compound, symmetry, system, method, remark, work function [eV]
ScZr3Cu4, P4/mmm, "(1 1 0) face, slab thickness = 9.1 Å", r2SCAN+SOC, -, 3.65
Pd5Au7, -, "(100)-oriented film, t_film ≈ 13 Å, surface ∥ parent {10-12}_hex, Cd replacing the outermost Au", HISS, -, 4.75
NbRuCu, I4mm, "(1 1 0) face, slab thickness = 9.1 Å", DFT (r2SCAN), -, 4.62
Zr4AgZn, P4/mmm, "(1 0 1) face, slab thickness = 9.4 Å", r2SCAN+SOC, -, 3.23
YPd2Ga, -, "(100)-oriented film, thickness of about 7 Å, with substitution of the outermost Ga by Si", DFT (r2SCAN), -, 4.33
epsilon-FeSi, -, "(0 0 1) face, slab thickness = 6.6 Å", hybrid DFT (HSE06), doubtful, 4.18
Sc4RhGa3, -, "(110)-oriented film, with a thickness of about 9 Å", N12, -, 3.54
Mg4ZnGa, -, "(110) film, about 12 Å thick, with Si for the outermost Ga", hybrid DFT (HSE06), doubtful, 3.84
LaScAl2, P4/mmm, "(1 1 0) face, slab thickness = 7.5 Å", r2SCAN+SOC, -, 3.37
TaMo4S10, Cm, "2D slab, 2-layer-thick film", rev-vdW-DF2, -, 5.88
LaZnSi, P6_3/mmc, "(11-20) face, slab thickness = 8.3 Å", hybrid DFT (HSE06), -, 3.36
Sc2Cu2In, P4/mbm, "(1 0 0) face, slab thickness = 7.1 Å", DFT-PBEsol, -, 3.59
Y2PtTe, -, "(11-20)-oriented film, approximately 10 Å thick, indexed in the unit cell of the ordered structure", DFT (LDA), -, 3.36
La6AlSb2, P-62m, "(10-10) face, slab thickness = 14.7 Å", rMS-RPBEl, -, 2.53
MoCo3Ni4, I4/mmm, "(100) surface, 6.9 Å film", DFT (r2SCAN), -, 4.64
Ti2Ta, -, "(10-11) film, about 9 Å thick", DFT (r2SCAN), -, 4.52
Sc3PdGe3, C2/m, "(0 0 1) face, slab thickness = 12.3 Å", HISS, -, 3.58
Ba2Y2Bi2S, I4/mmm, "(1 0 0) face, slab thickness = 10.3 Å", rev-vdW-DF2, -, 2.76
BaLaSi2, Cmcm, "(1 0 0) face, slab thickness = 11.4 Å", DFT-PBEsol, -, 3.09
ordered In0.8Ga0.2As, I-4, "(1 0 0) face, slab thickness = 4.7 Å", DFT (r2SCAN), doubtful, 4.38
Ir2AuZn3, P4/mmm, "(1 1 0) face, slab thickness = 8.7 Å", optPBE-vdW, -, 5.14
VAu8, I4/mmm, "(001) surface, 6.0 Å film", hybrid DFT (HSE06), not the ground state; doubtful, 4.74
SrRuSi2, -, "(010)-oriented film, about 8 Å thick, orientation given in the ordered crystal's axes, with osmium in place of the outermost ruthenium", DFT-PBEsol, -, 3.65
ScRu4Sn6, I-42m, "(001) surface, 14.6 Å film", optB86b-vdW, -, 4.75